With HSE06, we obtain for Pb4S3Se [Cmmm] (+1.5% biaxial strain in the (001) plane) (remark: doubtful: it includes the strain energy of another functional's geometry) a strain energy E$_s$ of 8.033 meV per atom.